Calculated properties

1. Pu₂TcAu (space group P4/mmm, No. 123): DFT-r2SCAN total DOS at the Fermi energy calculated with SOC 1.65 per eV per atom
2. KPbPu₂Br₈ (space group P2/m, No. 10): r²SCAN+rVV10 total DOS at the Fermi energy calculated with SOC 0.55 per eV per atom
3. SrCuSn₂ (space group Cmcm, No. 63): DFT-r2SCAN total DOS at the Fermi energy calculated with SOC 0.32 per eV per atom
4. HfTiNb (space group C2/m, No. 12): DFT-r2SCAN total DOS at the Fermi energy calculated with SOC 1.21 per eV per atom, atomisation energy per atom including spin-orbit effects 5.62 eV/atom
5. Ni₇Pt₃ (space group Pmm2, No. 25): DFT-r2SCAN total DOS at the Fermi energy calculated with SOC 1.09 per eV per atom, atomisation energy per atom including spin-orbit effects 4.76 eV/atom
6. Heusler Ni₂HfGa: DFT-r2SCAN total DOS at the Fermi energy calculated with SOC 0.66 per eV per atom
7. La4Bi2AsTe (space group P2/m): r²SCAN+rVV10 total DOS at the Fermi energy calculated with SOC 0.31 per eV per atom
8. MnHf₂S₄ (space group C2/m, No. 12): DFT-r2SCAN total DOS at the Fermi energy calculated with SOC 0.27 per eV per atom, atomisation energy per atom including spin-orbit effects 5.41 eV/atom
9. BaPtTaO₆ (space group P312, No. 149): DFT-r2SCAN total DOS at the Fermi energy calculated with SOC 0.25 per eV per atom
10. Ta2VMo3 (space group P4/mmm): DFT-r2SCAN total DOS at the Fermi energy calculated with SOC 0.62 per eV per atom
11. K₄PtO₄ (space group I4/m, No. 87): DFT-r2SCAN total DOS at the Fermi energy calculated with SOC 0.41 per eV per atom, atomisation energy per atom including spin-orbit effects 3.49 eV/atom
12. Y2Ni3Ir (space group R-3m): DFT-r2SCAN total DOS at the Fermi energy calculated with SOC 1.08 per eV per atom, atomisation energy per atom including spin-orbit effects 5.24 eV/atom